Task: estimate the DFT-PBEsol result for a 2D sheet of HfVS2Se2.
Answer: electronic DOS in a window of about ±0.4 eV centered on the Fermi energy 0.490 states/eV per atom, electron spin polarization in an energy window around E_F 59.47 % and maximum atom-resolved spin moment 0.991 Bohr magnetons